With r2SCAN+D3(BJ)-ATM, we obtain for InAl2As3 (100) in Pmn2_1 (4.1 Å film) a VBM depth below vacuum of 5.75 eV.